Calculated properties

## HgZnSi2As4 [I-4]
r2SCAN with spin-orbit coupling results
valley splitting Δv of the valence band edge at the r²SCAN level: 0.000 meV